Q: What does DFT-LDA give for Al2SbAs [P-4m2] ((3+3) SL)?
A: The shear modulus (VRH average) is 36.53 GPa and the modulus of elasticity (Hill average) is 92.14 GPa.

Task: estimate the SevenNet-0 (machine-learned potential) result for H2CaCdO2Cl2 [P3m1] ((1+1) SL).
Answer: shear modulus (VRH average) 11.41 GPa, modulus of elasticity (Hill average) 29.81 GPa, maximum phonon frequency at Γ (simulation cell) 3663 cm-1, Hill-averaged Poisson ratio 0.306, polycrystalline longitudinal sound velocity 3.547 km s⁻¹ and transverse elastic wave velocity in the polycrystal 1.874 km s⁻¹